r²SCAN+rVV10 gives a wurtzite AlN(0001) film sandwiched between two Cr(111) electrodes under short-circuit boundary conditions (8 cation planes thick, bcc Cr strained to fit the film, abrupt single-domain model, planes counted from the interface that the polarization points away from) (remark: not checked against measurements; an electrode reconstructed) a density of states at the Fermi level in cation plane 1 of 0.0057 per eV per cation, a density of states at the Fermi level in cation plane 2 of 0.00058 per eV per cation, a density of states at the Fermi level in cation plane 3 of 5.4e-05 per eV per cation, a density of states at the Fermi level in cation plane 4 of 1.2e-05 per eV per cation, a density of states at the Fermi level in cation plane 5 of 6.5e-05 per eV per cation and a density of states at the Fermi level in cation plane 6 of 0.00054 per eV per cation.
PBEsol + Landauer transport gives ruthenium at the Σ13 (431) symmetric tilt boundary about the [-111] axis in fcc copper (replacing Cu, 1.02 solute atoms per nm²) (remark: the same calculation in r2SCAN missed its lab check on pure metals' clean boundaries; what a magnetic solute adds depends strongly on the functional; the functionals differ on the solute's moment; may not be converged; its magnetic state is unsure) a specific resistance of one spin channel alone (spin up) of 0.606 fΩ m² and a specific resistance of one spin channel alone (spin down) of 0.606 fΩ m².
HSE06-D3(BJ)//r²SCAN+rVV10 predicts that the etch step (*Si)(*SiH)SiBr2 + HBr(g) → (*Si)SiBr3 + *SiH2 (HBr breaking the Si-Si chain bond; once the site has reacted with 1 HBr) on (110)-oriented silicon in which every top surface atom carries one H atom (simulation cell of 1.25 nm²) (remark: its k-points omit Γ, so the gap may be too wide) has a calculated gap of the thin slab with its surface states (before the step) of 2.43 eV, a highest occupied level of the slab (before the step, relative to vacuum) of -5.82 eV, a lowest unoccupied level of the slab (before the step, relative to vacuum) of -3.39 eV, a calculated gap of the thin slab with its surface states (at the transition state) of 1.92 eV and a calculated gap of the thin slab with its surface states (with the products adsorbed) of 1.73 eV.
harmonic transition-state theory on r²SCAN+rVV10//rev-vdW-DF2 gives HCOOH* → HCOO* + H* on EtCp-precovered Ru(10-15) (1.8 EtCp/nm²) (in-plane cell area 1.69 nm²) (remark: the same calculation in rev-vdW-DF2 missed its lab check on clean surfaces' barriers; any barrier to entering the layer is left out) a log10 of the reaction probability per collision from the gas (300 °C, if the layer doesn't block it) of 0.0.
ωB97M-V/SMD//B3LYP-D4 predicts that the breaking of the In-P bond in a cluster model of InP, In(OH)₂(H₂O)-PH₂, on reaction with HCl in the aqueous phase (extra explicit H2O: 3, etchant: 1 mol/L, preassociated, pathway: metal binds incoming ligand first) (remark: this method missed its lab check; includes the metal's uptake of water; the metal may hold too few waters) has a Gibbs energy of the reactant complex relative to the separated reactants (25 °C) of -57.0 kJ/mol and a Gibbs energy of the first transition state relative to the separated reactants (In-Cl forms and In-O breaks, 25 °C) of -44.6 kJ/mol.
r²SCAN+rVV10 gives the ligand transfer F* + Ga(NMe2)3 → NMe2* + GaF(NMe2)2, which hands NMe2 to a top Si atom (originally bonded to 3 N and 1 F) on β-Si3N4(0001) with 6.0 F and 6.0 NH per nm² (1.50 nm² cell) a zero-point correction to the activation barrier (from the adsorbed state) of 0.06 eV, a zero-point correction to the transition-state energy (relative to the separated reactants) of 0.06 eV, a zero-point correction to the adsorption energy before reaction of 0 eV and a zero-point correction to the reaction energy (from the separated reactants to the separated products) of 0.03 eV.
r²SCAN+rVV10 on rev-vdW-DF2 geometries gives an ordered monolayer of the sulfonic acid C8H18O3S (R-SO3H → RSO3* + H*, R = octyl, H* on a surface anion) on bare AlN(10-10) (remark: this kind of calculation missed its lab check) a packing density with the lowest energy per molecule (out of 2.59, 3.24 and 4.32) of 3.24 molecules/nm².
r²SCAN+rVV10 with PBEsol's Born charges and ε∞ gives rutile-phase TiO₂ containing 1 V in place of Ti and 1 N in place of O per 16 formula units (lowest-energy ordering found, stress-free Cm structure, ideal rutile setting with a ≤ b, clamped single-domain response at 0 K) (remark: this method missed its lab check; the cell is polar, so this may be a frozen ferroelectric's response; undoped rutile TiO2 comes out much too soft) a permittivity between fields of ±1 MV/cm (along c) of 249, a polarization induced by 1 MV/cm (along c, in the stiffer sense) of 18.51 μC/cm², an energy density stored at 1 MV/cm (along c, in the stiffer sense) of 8.08 J/cm³, a polarization induced by 1 MV/cm (along c, in the softer sense) of 25.40 μC/cm² and an energy density stored at 1 MV/cm (along c, in the softer sense) of 11.27 J/cm³.
HSE06 gives Ta_Mo in free-standing monolayer 2H-MoS₂ under 2% biaxial compressive strain (remark: depends on the cell's size; such values missed their lab check) a transition level above valence band (+1/0) of -0.23 eV, a transition level below conduction band (+1/0) of 2.73 eV and a transition level relative to the vacuum level (+1/0) of -6.51 eV.
r²SCAN gives an ordered substitutional alloy with Re occupying 1/16 of the Mo sites in Mo (space group Im-3m) (neutral Mo₁₅Re supercell, space group Pm-3m, uniaxial tension along [100], transverse stresses relaxed) a distance between the Mo-Mo neighbours that the load stretches most (at 0% tensile strain) of 3.148 Å, a distance between the Mo-Mo neighbours that the load stretches most (at 1% tensile strain) of 3.180 Å, a distance between the Mo-Mo neighbours that the load stretches most (at 2.5% tensile strain) of 3.229 Å, a distance between the Mo-Mo neighbours that the load stretches most (at 5% tensile strain) of 3.310 Å, a distance between the Mo-Mo neighbours that the load stretches most (at 7.5% tensile strain) of 3.393 Å and a distance between the Mo-Mo neighbours that the load stretches most (at 10% tensile strain) of 3.476 Å.
ωB97X-D3(BJ) gives the gas-phase oxygen transfer WCp2 + N2O → WOCp2 + N2 (remark: spin-contaminated) an activation entropy at 298 K and 1 bar (from separated reactants, singlet path) of -149.8 J/(mol K) and a zero-point contribution to the activation enthalpy (from separated reactants, singlet path) of 1.4 kJ/mol.
HSE06 ΔSCF predicts that a Si atom (bonded to 4 O at 1.53 to 1.69 Å; 1.5 Å from the defect's centre; 8.0 Å into the amorphous SiO2 from the other interface) at an O dangling bond (backed by one Si) (charge -1; 7.5 Å into the amorphous SiO2 from the interface) in a stack of SiO₂ film on the Si(001) substrate in model 4 (remark: atoms' shifts narrowly missed their lab check; one small model of the interface; the frozen core made Si's shifts 12% too large in test molecules) has a core-level Si 2p binding-energy shift (relative to the same atom without the defect) of -2.84 eV.